First-principles data

crystal & space group & case & method & remark & E_surf [J m⁻²] \\
\hline
PuTe2 & P4/nmm & (100) surface, 10.9 Å film & BEEF-vdW & doubtful: it includes the strain energy of another functional's geometry & 0.5 \\
orthorhombic Ca2HfO4 & Pbam & (100) facet, 5.7 Å thick film & DFT-LDA & doubtful: it includes the strain energy of another functional's geometry & 1.6 \\
monoclinic GaAl2AsSb2 & Cm & (010) facet, 4.2 Å thick film & DFT (PBEsol) & - & 0.5 \\
orthorhombic ordered Cd0.5Zn0.5S & Pmn2_1 & (100) facet, 7.9 Å thick film & HSE06 hybrid DFT & - & 0.3 \\